DFT results

bare AlN(10-10), surface Al atom (bonded to 3 N, and to F of the adsorbate; 0.1 Å above the adsorbate-free surface's top heavy atom; one of 3 alike) beside reacted hexafluorobutadiene (split into 3 × F (on Al) and C4F3 (on Al and N)), coverage 1.08 per nm²; r²SCAN+rVV10 (remark: other products may be lower); shortest bond length Al-N 1.87 Å; longest bond length Al-N 1.94 Å; bond length Al-F (to the adsorbate) 1.67 Å